Relaxed structures from a DFT study of Co(acac)2 adsorbed on Co/Si-terminated CoSi(100) precovered with 3.8 I per nm²

They can include metastable forms and reference structures, such as a clean host or a free molecule. Learned potentials proposed many of the starting structures, and made any amorphous part.

A slab (C10Co65H14I6O4Si64, net moment 1.1 μB), relaxed in rev-vdW-DF2 with the first 64 atoms held:
163
Lattice="12.4992 0 0 0 12.4992 0 0 0 27.5" pbc="T T F"
Co 0 2.219 6
Co 6.25 2.219 6
Co 3.125 5.344 6
Co 9.374 5.344 6
Co 0 8.469 6
Co 6.25 8.469 6
Co 3.125 11.594 6
Co 9.374 11.594 6
Si 0.983 0 6.055
Si 7.232 0 6.055
Si 4.107 3.125 6.055
Si 10.357 3.125 6.055
Si 0.983 6.25 6.055
Si 7.232 6.25 6.055
Si 4.107 9.374 6.055
Si 10.357 9.374 6.055
Si 4.687 0.58 6.874
Si 10.937 0.58 6.874
Co 2.468 1.562 6.929
Co 8.718 1.562 6.929
Si 1.562 3.704 6.874
Si 7.812 3.704 6.874
Co 5.593 4.687 6.929
Co 11.842 4.687 6.929
Si 4.687 6.829 6.874
Si 10.937 6.829 6.874
Co 2.468 7.812 6.929
Co 8.718 7.812 6.929
Si 1.562 9.954 6.874
Si 7.812 9.954 6.874
Co 5.593 10.937 6.929
Co 11.842 10.937 6.929
Co 4.687 2.468 8.21
Co 10.937 2.468 8.21
Co 1.562 5.593 8.21
Co 7.812 5.593 8.21
Co 4.687 8.718 8.21
Co 10.937 8.718 8.21
Co 1.562 11.842 8.21
Co 7.812 11.842 8.21
Si 0.58 1.562 8.264
Si 6.829 1.562 8.264
Si 3.704 4.687 8.264
Si 9.954 4.687 8.264
Si 0.58 7.812 8.264
Si 6.829 7.812 8.264
Si 3.704 10.937 8.264
Si 9.954 10.937 8.264
Co 5.344 0 9.138
Co 11.594 0 9.138
Si 3.125 0.983 9.084
Si 9.374 0.983 9.084
Co 2.219 3.125 9.138
Co 8.469 3.125 9.138
Si 0 4.107 9.084
Si 6.25 4.107 9.084
Co 5.344 6.25 9.138
Co 11.594 6.25 9.138
Si 3.125 7.232 9.084
Si 9.374 7.232 9.084
Co 2.219 9.374 9.138
Co 8.469 9.374 9.138
Si 0 10.357 9.084
Si 6.25 10.357 9.084
Co 0.019 2.212 10.416
Co 6.263 2.213 10.427
Co 3.145 5.337 10.419
Co 9.39 5.345 10.416
Co 0.019 8.465 10.421
Co 6.271 8.475 10.425
Co 3.147 11.593 10.426
Co 9.376 11.59 10.427
Si 4.112 3.118 10.486
Si 10.369 3.119 10.477
Si 0.994 6.24 10.477
Si 7.237 6.254 10.474
Si 4.11 9.373 10.482
Si 10.367 9.372 10.475
Si 0.99 12.488 10.476
Si 7.234 12.49 10.503
Si 4.694 0.562 11.328
Si 10.947 0.556 11.316
Co 2.486 1.533 11.334
Co 8.739 1.549 11.328
Si 1.579 3.679 11.315
Si 7.831 3.687 11.31
Co 5.604 4.669 11.331
Co 11.861 4.668 11.316
Si 4.704 6.792 11.322
Si 10.958 6.813 11.309
Co 2.485 7.781 11.331
Co 8.725 7.813 11.32
Si 1.586 9.928 11.318
Si 7.829 9.942 11.337
Co 11.86 10.907 11.325
Co 5.591 10.936 11.359
Co 4.721 2.473 12.602
Co 10.974 2.494 12.59
Co 1.604 5.604 12.585
Co 7.845 5.606 12.573
Co 4.696 8.694 12.574
Co 10.982 8.743 12.591
Co 1.594 11.857 12.579
Co 7.848 11.842 12.655
Si 0.556 1.506 12.773
Si 6.85 1.543 12.763
Si 3.693 4.627 12.821
Si 9.95 4.642 12.773
Si 6.82 7.747 12.83
Si 0.57 7.76 12.783
Si 3.69 10.902 12.849
Si 9.955 10.878 12.785
Si 9.474 7.153 13.421
Si 6.258 10.2 13.437
Si 3.195 0.909 13.523
Si 9.466 0.899 13.492
Co 2.185 3.017 13.473
Co 8.475 3.008 13.513
Si 0.099 4.042 13.492
Si 6.361 4.03 13.471
Co 5.344 6.098 13.526
Co 11.574 6.137 13.472
Si 3.219 7.141 13.527
Co 8.476 9.222 13.525
Co 2.202 9.262 13.467
Si 0.112 10.29 13.515
Co 11.56 12.402 13.457
Co 5.34 12.456 13.559
Co 7.035 11.213 15.305
O 6.034 0.298 15.38
O 8.233 9.689 15.422
H 5.053 2.655 15.767
I 2.069 2.017 15.856
I 11.995 5.372 15.883
I 2.38 8.325 15.865
I 11.852 11.389 15.858
I 9.042 2.975 15.956
I 5.662 5.938 16.029
H 10.183 7.811 16.043
H 8.508 7.19 16.173
C 5.456 0.685 16.51
C 9.242 7.884 16.616
C 8.74 9.285 16.566
O 5.963 10.302 16.605
C 5.402 2.159 16.684
O 8.147 12.127 16.659
H 6.437 2.508 16.857
C 5.221 10.899 17.445
H 4.767 2.459 17.524
C 5.031 12.304 17.485
H 9.451 7.575 17.647
C 8.692 11.516 17.628
C 8.878 10.116 17.669
H 4.508 0.223 18.344
H 4.765 8.98 18.284
H 9.959 0.566 18.364
C 4.569 10.037 18.492
H 3.484 10.217 18.521
H 9.31 9.68 18.568
C 9.19 12.381 18.756
H 8.365 0.507 19.128
H 4.976 10.299 19.482
H 9.612 11.791 19.578

A slab (C10Co65H14I6O4Si64, net moment 3.4 μB), relaxed in rev-vdW-DF2 with the first 64 atoms held:
163
Lattice="12.4992 0 0 0 12.4992 0 0 0 27.5" pbc="T T F"
Co 0 2.219 6
Co 6.25 2.219 6
Co 3.125 5.344 6
Co 9.374 5.344 6
Co 0 8.469 6
Co 6.25 8.469 6
Co 3.125 11.594 6
Co 9.374 11.594 6
Si 0.983 0 6.055
Si 7.232 0 6.055
Si 4.107 3.125 6.055
Si 10.357 3.125 6.055
Si 0.983 6.25 6.055
Si 7.232 6.25 6.055
Si 4.107 9.374 6.055
Si 10.357 9.374 6.055
Si 4.687 0.58 6.874
Si 10.937 0.58 6.874
Co 2.468 1.562 6.929
Co 8.718 1.562 6.929
Si 1.562 3.704 6.874
Si 7.812 3.704 6.874
Co 5.593 4.687 6.929
Co 11.842 4.687 6.929
Si 4.687 6.829 6.874
Si 10.937 6.829 6.874
Co 2.468 7.812 6.929
Co 8.718 7.812 6.929
Si 1.562 9.954 6.874
Si 7.812 9.954 6.874
Co 5.593 10.937 6.929
Co 11.842 10.937 6.929
Co 4.687 2.468 8.21
Co 10.937 2.468 8.21
Co 1.562 5.593 8.21
Co 7.812 5.593 8.21
Co 4.687 8.718 8.21
Co 10.937 8.718 8.21
Co 1.562 11.842 8.21
Co 7.812 11.842 8.21
Si 0.58 1.562 8.264
Si 6.829 1.562 8.264
Si 3.704 4.687 8.264
Si 9.954 4.687 8.264
Si 0.58 7.812 8.264
Si 6.829 7.812 8.264
Si 3.704 10.937 8.264
Si 9.954 10.937 8.264
Co 5.344 0 9.138
Co 11.594 0 9.138
Si 3.125 0.983 9.084
Si 9.374 0.983 9.084
Co 2.219 3.125 9.138
Co 8.469 3.125 9.138
Si 0 4.107 9.084
Si 6.25 4.107 9.084
Co 5.344 6.25 9.138
Co 11.594 6.25 9.138
Si 3.125 7.232 9.084
Si 9.374 7.232 9.084
Co 2.219 9.374 9.138
Co 8.469 9.374 9.138
Si 0 10.357 9.084
Si 6.25 10.357 9.084
Co 0.019 2.211 10.415
Co 6.262 2.211 10.427
Co 3.142 5.337 10.417
Co 9.388 5.346 10.416
Co 0.018 8.464 10.42
Co 6.268 8.474 10.423
Co 3.15 11.593 10.43
Co 9.377 11.589 10.43
Si 4.112 3.115 10.485
Si 10.366 3.119 10.477
Si 0.992 6.241 10.477
Si 7.234 6.252 10.479
Si 4.107 9.373 10.484
Si 10.369 9.371 10.475
Si 0.993 12.487 10.48
Si 7.237 12.495 10.496
Si 4.698 0.558 11.335
Si 10.948 0.558 11.316
Co 2.489 1.529 11.335
Co 8.737 1.543 11.333
Si 1.577 3.678 11.312
Si 7.824 3.684 11.313
Co 5.605 4.659 11.33
Co 11.857 4.667 11.32
Si 4.704 6.794 11.316
Si 10.955 6.813 11.309
Co 2.484 7.782 11.332
Co 8.717 7.818 11.328
Si 1.585 9.93 11.322
Si 7.831 9.945 11.322
Co 5.6 10.941 11.342
Co 11.867 10.91 11.324
Co 4.723 2.47 12.601
Co 10.973 2.491 12.585
Co 1.594 5.604 12.58
Co 7.837 5.602 12.579
Co 4.693 8.702 12.582
Co 10.977 8.746 12.59
Co 1.603 11.858 12.59
Co 7.85 11.843 12.659
Si 0.558 1.509 12.775
Si 6.84 1.544 12.77
Si 3.686 4.63 12.802
Si 9.944 4.639 12.771
Si 6.826 7.741 12.844
Si 0.562 7.759 12.779
Si 9.965 10.888 12.764
Si 3.699 10.9 12.869
Si 9.464 7.153 13.418
Si 6.242 10.188 13.394
Si 3.209 0.911 13.53
Si 9.475 0.918 13.512
Co 2.193 3.016 13.461
Co 8.466 3.013 13.497
Si 0.102 4.037 13.497
Si 6.352 4.041 13.517
Co 5.325 6.121 13.482
Co 11.562 6.142 13.473
Si 3.216 7.14 13.526
Co 8.468 9.247 13.548
Co 2.192 9.266 13.469
Si 0.109 10.296 13.525
Co 11.561 12.403 13.464
Co 5.359 12.422 13.591
Co 7.287 11.298 15.132
O 5.969 0.338 15.431
O 8.572 9.698 15.427
I 2.208 2.049 15.857
I 9.006 2.746 15.939
I 11.973 5.274 15.873
I 2.345 8.272 15.855
I 11.852 11.44 15.871
I 5.609 5.513 15.954
H 10.088 7.535 16.122
H 8.347 7.145 16.184
O 6.023 10.084 16.173
H 5.18 2.572 16.43
C 5.435 0.448 16.629
C 8.824 9.186 16.595
C 9.149 7.734 16.665
O 8.138 12.022 16.762
C 5.321 10.505 17.145
C 5.449 1.829 17.191
C 5.021 11.868 17.396
H 6.491 2.047 17.488
H 9.27 7.392 17.7
H 4.955 8.473 17.731
C 8.841 9.977 17.744
C 8.595 11.365 17.753
H 4.793 1.933 18.064
C 4.917 9.477 18.17
H 4.533 12.097 18.345
H 3.918 9.677 18.58
H 9.138 9.5 18.677
H 9.627 0.441 18.75
H 5.641 9.519 19.002
C 8.874 12.174 18.992
H 7.959 0.206 19.296
H 9.238 11.558 19.823

A slab (C10Co65H14I6O4Si64), relaxed in rev-vdW-DF2 with the first 64 atoms held:
163
Lattice="12.4992 0 0 0 12.4992 0 0 0 27.5" pbc="T T F"
Co 0 2.219 6
Co 6.25 2.219 6
Co 3.125 5.344 6
Co 9.374 5.344 6
Co 0 8.469 6
Co 6.25 8.469 6
Co 3.125 11.594 6
Co 9.374 11.594 6
Si 0.983 0 6.055
Si 7.232 0 6.055
Si 4.107 3.125 6.055
Si 10.357 3.125 6.055
Si 0.983 6.25 6.055
Si 7.232 6.25 6.055
Si 4.107 9.374 6.055
Si 10.357 9.374 6.055
Si 4.687 0.58 6.874
Si 10.937 0.58 6.874
Co 2.468 1.562 6.929
Co 8.718 1.562 6.929
Si 1.562 3.704 6.874
Si 7.812 3.704 6.874
Co 5.593 4.687 6.929
Co 11.842 4.687 6.929
Si 4.687 6.829 6.874
Si 10.937 6.829 6.874
Co 2.468 7.812 6.929
Co 8.718 7.812 6.929
Si 1.562 9.954 6.874
Si 7.812 9.954 6.874
Co 5.593 10.937 6.929
Co 11.842 10.937 6.929
Co 4.687 2.468 8.21
Co 10.937 2.468 8.21
Co 1.562 5.593 8.21
Co 7.812 5.593 8.21
Co 4.687 8.718 8.21
Co 10.937 8.718 8.21
Co 1.562 11.842 8.21
Co 7.812 11.842 8.21
Si 0.58 1.562 8.264
Si 6.829 1.562 8.264
Si 3.704 4.687 8.264
Si 9.954 4.687 8.264
Si 0.58 7.812 8.264
Si 6.829 7.812 8.264
Si 3.704 10.937 8.264
Si 9.954 10.937 8.264
Co 5.344 0 9.138
Co 11.594 0 9.138
Si 3.125 0.983 9.084
Si 9.374 0.983 9.084
Co 2.219 3.125 9.138
Co 8.469 3.125 9.138
Si 0 4.107 9.084
Si 6.25 4.107 9.084
Co 5.344 6.25 9.138
Co 11.594 6.25 9.138
Si 3.125 7.232 9.084
Si 9.374 7.232 9.084
Co 2.219 9.374 9.138
Co 8.469 9.374 9.138
Si 0 10.357 9.084
Si 6.25 10.357 9.084
Co 0.012 2.223 10.418
Co 6.278 2.228 10.44
Co 3.147 5.346 10.428
Co 9.384 5.338 10.422
Co 0.015 8.466 10.419
Co 6.261 8.466 10.414
Co 3.143 11.595 10.418
Co 9.393 11.594 10.415
Si 4.119 3.133 10.483
Si 10.364 3.12 10.485
Si 0.993 6.246 10.475
Si 7.234 6.232 10.493
Si 4.112 9.376 10.484
Si 10.362 9.368 10.476
Si 0.985 12.493 10.474
Si 7.243 12.492 10.477
Si 4.7 0.561 11.309
Si 10.963 0.554 11.318
Co 8.747 1.54 11.336
Co 2.459 1.559 11.3
Si 1.575 3.685 11.322
Co 11.853 4.675 11.322
Si 4.699 6.813 11.322
Si 10.942 6.802 11.316
Co 2.488 7.789 11.331
Co 8.723 7.783 11.317
Si 1.577 9.93 11.312
Si 7.814 9.921 11.311
Co 5.587 10.938 11.334
Co 11.857 10.909 11.322
Si 7.827 3.673 11.36
Co 5.609 4.674 11.369
Co 4.728 2.456 12.569
Co 11.001 2.482 12.603
Co 1.609 5.602 12.582
Co 7.835 5.574 12.617
Co 4.715 8.735 12.593
Co 10.966 8.711 12.578
Co 7.84 11.816 12.575
Co 1.59 11.852 12.578
Si 0.582 1.509 12.817
Si 6.878 1.486 12.802
Si 3.712 4.642 12.834
Si 9.961 4.65 12.805
Si 0.579 7.758 12.787
Si 6.816 7.766 12.778
Si 3.7 10.89 12.829
Si 9.955 10.858 12.8
Si 3.165 0.923 13.404
Si 9.499 0.856 13.46
Co 2.223 3.004 13.514
Co 8.569 2.961 13.513
Si 0.106 4.055 13.49
Co 11.61 6.124 13.484
Co 5.33 6.17 13.521
Si 9.457 7.142 13.516
Si 3.209 7.165 13.527
Co 8.464 9.224 13.472
Co 2.19 9.281 13.464
Si 0.092 10.275 13.506
Si 6.315 10.297 13.512
Co 5.31 12.409 13.518
Co 11.584 12.379 13.467
Si 6.243 4.062 13.614
Co 6.722 2.295 15.082
O 5.308 0.824 15.276
O 8.306 3.256 15.381
H 10.802 3.75 15.815
I 10.928 6.732 15.877
I 2.331 8.288 15.853
I 7.794 9.487 15.877
H 3.498 11.365 15.902
I 11.953 11.547 15.908
O 7.899 0.832 16.025
I 1.811 3.372 15.986
I 5.699 6.297 15.983
C 5.131 0.163 16.412
H 3.016 0.47 16.508
H 10.565 2.141 16.516
C 10.319 3.213 16.641
C 8.838 3.34 16.581
C 3.744 12.15 16.639
O 5.945 2.903 16.737
C 7.508 0.216 17.059
C 6.138 12.443 17.328
H 9.463 11.967 17.526
H 10.725 3.568 17.595
H 3.635 11.718 17.642
C 6.631 3.351 17.709
C 8.044 3.479 17.708
C 8.555 12.289 18.052
H 5.886 11.915 18.246
H 8.544 3.697 18.65
H 8.815 0.67 18.666
H 5.315 4.666 18.74
H 8.2 11.492 18.717
C 5.844 3.72 18.936
H 5.08 2.954 19.127
H 6.486 3.848 19.815

A slab (C10Co65H14I6O4Si64), relaxed in rev-vdW-DF2 with the first 64 atoms held:
163
Lattice="12.4992 0 0 0 12.4992 0 0 0 27.5" pbc="T T F"
Co 0 2.219 6
Co 6.25 2.219 6
Co 3.125 5.344 6
Co 9.374 5.344 6
Co 0 8.469 6
Co 6.25 8.469 6
Co 3.125 11.594 6
Co 9.374 11.594 6
Si 0.983 0 6.055
Si 7.232 0 6.055
Si 4.107 3.125 6.055
Si 10.357 3.125 6.055
Si 0.983 6.25 6.055
Si 7.232 6.25 6.055
Si 4.107 9.374 6.055
Si 10.357 9.374 6.055
Si 4.687 0.58 6.874
Si 10.937 0.58 6.874
Co 2.468 1.562 6.929
Co 8.718 1.562 6.929
Si 1.562 3.704 6.874
Si 7.812 3.704 6.874
Co 5.593 4.687 6.929
Co 11.842 4.687 6.929
Si 4.687 6.829 6.874
Si 10.937 6.829 6.874
Co 2.468 7.812 6.929
Co 8.718 7.812 6.929
Si 1.562 9.954 6.874
Si 7.812 9.954 6.874
Co 5.593 10.937 6.929
Co 11.842 10.937 6.929
Co 4.687 2.468 8.21
Co 10.937 2.468 8.21
Co 1.562 5.593 8.21
Co 7.812 5.593 8.21
Co 4.687 8.718 8.21
Co 10.937 8.718 8.21
Co 1.562 11.842 8.21
Co 7.812 11.842 8.21
Si 0.58 1.562 8.264
Si 6.829 1.562 8.264
Si 3.704 4.687 8.264
Si 9.954 4.687 8.264
Si 0.58 7.812 8.264
Si 6.829 7.812 8.264
Si 3.704 10.937 8.264
Si 9.954 10.937 8.264
Co 5.344 0 9.138
Co 11.594 0 9.138
Si 3.125 0.983 9.084
Si 9.374 0.983 9.084
Co 2.219 3.125 9.138
Co 8.469 3.125 9.138
Si 0 4.107 9.084
Si 6.25 4.107 9.084
Co 5.344 6.25 9.138
Co 11.594 6.25 9.138
Si 3.125 7.232 9.084
Si 9.374 7.232 9.084
Co 2.219 9.374 9.138
Co 8.469 9.374 9.138
Si 0 10.357 9.084
Si 6.25 10.357 9.084
Co 0.014 2.222 10.424
Co 6.262 2.225 10.45
Co 3.142 5.341 10.425
Co 9.386 5.333 10.417
Co 0.021 8.471 10.412
Co 6.26 8.466 10.409
Co 3.141 11.603 10.425
Co 9.406 11.597 10.405
Si 0.995 0.003 10.487
Si 4.105 3.115 10.52
Si 10.365 3.125 10.489
Si 0.99 6.243 10.473
Si 7.238 6.234 10.48
Si 4.11 9.382 10.48
Si 10.369 9.369 10.463
Si 7.243 12.491 10.461
Si 4.681 0.545 11.347
Si 10.966 0.556 11.32
Co 8.742 1.546 11.323
Si 1.565 3.676 11.327
Co 11.838 4.672 11.33
Si 4.689 6.821 11.307
Si 10.939 6.795 11.309
Co 2.482 7.797 11.321
Co 8.725 7.786 11.306
Si 1.584 9.942 11.319
Si 7.829 9.92 11.292
Co 5.596 10.935 11.327
Co 11.858 10.924 11.311
Co 2.471 1.538 11.36
Si 7.833 3.676 11.359
Co 5.604 4.681 11.357
Co 7.871 11.81 12.546
Co 10.972 2.457 12.607
Co 1.596 5.605 12.569
Co 7.86 5.593 12.603
Co 4.709 8.744 12.58
Co 10.971 8.71 12.559
Co 1.61 11.855 12.598
Si 6.842 1.454 12.705
Co 4.664 2.392 12.652
Si 0.587 1.501 12.848
Si 3.703 4.641 12.838
Si 0.586 7.761 12.777
Si 6.822 7.774 12.757
Si 9.97 10.849 12.782
Si 9.956 4.608 12.888
Si 3.711 10.92 12.859
Si 0.093 10.276 13.448
Si 9.473 0.839 13.471
Co 2.2 3.028 13.475
Si 0.078 4.062 13.52
Si 6.264 4.192 13.528
Co 11.6 6.146 13.464
Co 5.319 6.221 13.498
Si 9.471 7.146 13.486
Si 3.197 7.162 13.509
Co 8.476 9.227 13.467
Co 2.187 9.281 13.481
Si 6.342 10.245 13.455
Co 11.596 12.344 13.499
Co 8.516 2.925 13.561
Co 5.398 12.34 13.555
Si 3.217 0.909 13.722
Co 6.384 2.398 14.684
O 5.88 0.144 15.401
O 2.925 0.556 15.371
O 7.993 2.79 15.524
I 10.725 0.081 15.902
I 1.391 3.485 15.884
I 11.128 6.814 15.875
I 2.379 8.239 15.856
I 7.916 9.501 15.891
I 5.758 6.334 15.962
O 5.247 2.695 16.175
H 1.122 11.286 16.153
C 3.043 12.176 16.349
C 5.537 12.253 16.562
H 9.735 4.601 16.669
H 10.251 2.91 16.765
C 8.133 3.217 16.753
C 1.735 11.762 16.935
C 4.239 11.785 16.908
C 9.507 3.629 17.141
H 7.543 0.126 17.246
H 1.185 0.161 17.257
C 5.696 3.073 17.312
C 7.055 3.301 17.631
C 6.567 12.335 17.653
H 1.854 11.071 17.777
H 4.168 11.198 17.825
H 4.033 4.163 18.072
H 6.656 11.355 18.147
H 9.605 3.743 18.227
H 6.254 0.56 18.421
H 3.969 2.425 18.401
C 4.644 3.294 18.365
H 7.278 3.636 18.642
H 5.075 3.475 19.357

A slab (C10Co65H14I6O4Si64, net moment 1.2 μB), relaxed in rev-vdW-DF2 with the first 64 atoms held:
163
Lattice="12.4992 0 0 0 12.4992 0 0 0 27.5" pbc="T T F"
Co 0 2.219 6
Co 6.25 2.219 6
Co 3.125 5.344 6
Co 9.374 5.344 6
Co 0 8.469 6
Co 6.25 8.469 6
Co 3.125 11.594 6
Co 9.374 11.594 6
Si 0.983 0 6.055
Si 7.232 0 6.055
Si 4.107 3.125 6.055
Si 10.357 3.125 6.055
Si 0.983 6.25 6.055
Si 7.232 6.25 6.055
Si 4.107 9.374 6.055
Si 10.357 9.374 6.055
Si 4.687 0.58 6.874
Si 10.937 0.58 6.874
Co 2.468 1.562 6.929
Co 8.718 1.562 6.929
Si 1.562 3.704 6.874
Si 7.812 3.704 6.874
Co 5.593 4.687 6.929
Co 11.842 4.687 6.929
Si 4.687 6.829 6.874
Si 10.937 6.829 6.874
Co 2.468 7.812 6.929
Co 8.718 7.812 6.929
Si 1.562 9.954 6.874
Si 7.812 9.954 6.874
Co 5.593 10.937 6.929
Co 11.842 10.937 6.929
Co 4.687 2.468 8.21
Co 10.937 2.468 8.21
Co 1.562 5.593 8.21
Co 7.812 5.593 8.21
Co 4.687 8.718 8.21
Co 10.937 8.718 8.21
Co 1.562 11.842 8.21
Co 7.812 11.842 8.21
Si 0.58 1.562 8.264
Si 6.829 1.562 8.264
Si 3.704 4.687 8.264
Si 9.954 4.687 8.264
Si 0.58 7.812 8.264
Si 6.829 7.812 8.264
Si 3.704 10.937 8.264
Si 9.954 10.937 8.264
Co 5.344 0 9.138
Co 11.594 0 9.138
Si 3.125 0.983 9.084
Si 9.374 0.983 9.084
Co 2.219 3.125 9.138
Co 8.469 3.125 9.138
Si 0 4.107 9.084
Si 6.25 4.107 9.084
Co 5.344 6.25 9.138
Co 11.594 6.25 9.138
Si 3.125 7.232 9.084
Si 9.374 7.232 9.084
Co 2.219 9.374 9.138
Co 8.469 9.374 9.138
Si 0 10.357 9.084
Si 6.25 10.357 9.084
Co 0.01 2.22 10.424
Co 6.267 2.22 10.424
Co 3.147 5.347 10.415
Co 9.388 5.342 10.425
Co 0.015 8.467 10.411
Co 6.262 8.467 10.424
Co 3.137 11.596 10.421
Co 9.385 11.588 10.421
Si 4.114 3.118 10.485
Si 10.363 3.119 10.5
Si 0.991 6.245 10.482
Si 7.239 6.244 10.488
Si 4.112 9.371 10.476
Si 10.357 9.369 10.485
Si 0.987 12.495 10.482
Si 7.23 12.491 10.49
Si 4.705 0.553 11.328
Si 10.938 0.565 11.307
Co 2.484 1.535 11.329
Co 8.735 1.527 11.311
Si 1.585 3.687 11.315
Si 7.823 3.684 11.31
Co 5.61 4.674 11.329
Co 11.872 4.658 11.337
Si 4.692 6.804 11.329
Si 10.957 6.811 11.312
Co 2.474 7.803 11.317
Co 8.742 7.777 11.337
Si 1.562 9.934 11.321
Si 7.828 9.929 11.319
Co 5.604 10.906 11.334
Co 11.846 10.913 11.3
Co 4.718 2.477 12.591
Co 10.991 2.486 12.627
Co 1.622 5.623 12.589
Co 7.871 5.608 12.61
Co 4.714 8.723 12.58
Co 10.986 8.751 12.591
Co 1.593 11.851 12.586
Co 7.834 11.851 12.596
Si 0.596 1.524 12.807
Si 6.827 1.515 12.844
Si 3.712 4.64 12.808
Si 9.972 4.656 12.807
Si 0.581 7.78 12.795
Si 6.817 7.759 12.786
Si 3.695 10.881 12.791
Si 9.946 10.903 12.845
Co 2.219 3.035 13.449
Co 8.456 3.046 13.418
Co 11.599 6.172 13.443
Co 11.574 12.427 13.418
Si 3.227 0.912 13.536
Si 9.462 0.923 13.47
Si 6.356 4.034 13.471
Si 0.138 4.058 13.528
Co 5.348 6.12 13.507
Si 3.213 7.179 13.521
Si 9.511 7.174 13.526
Co 2.216 9.254 13.492
Co 8.449 9.273 13.453
Si 0.07 10.319 13.501
Si 6.349 10.271 13.534
Co 5.318 12.397 13.475
I 11.94 5.232 15.844
I 2.368 2.09 15.863
I 4.609 6.523 15.92
I 8.725 8.313 15.858
I 1.352 9.646 15.877
I 5.577 11.352 15.869
H 5.948 2.039 15.951
H 5.582 3.68 16.593
C 6 2.694 16.834
C 7.409 2.781 17.337
O 7.984 1.641 17.532
H 7.417 4.925 17.465
H 5.368 2.224 17.606
C 7.997 4.016 17.63
H 1.446 12.404 17.881
H 9.402 6.274 18.123
Co 9.682 1.345 18.151
C 9.264 4.121 18.216
O 10.062 3.125 18.402
O 9.157 12.102 18.393
O 11.46 1.017 18.48
H 8.242 9.774 18.564
C 9.743 5.441 18.753
H 10.836 5.451 18.831
C 9.893 11.123 18.797
C 12.001 12.379 18.758
C 11.283 11.191 18.937
C 0.998 12.398 18.888
H 9.766 8.985 19.109
C 9.14 9.883 19.186
H 11.823 10.291 19.228
H 1.319 0.816 19.398
H 1.371 11.516 19.423
H 9.325 5.586 19.763
H 8.81 9.984 20.233
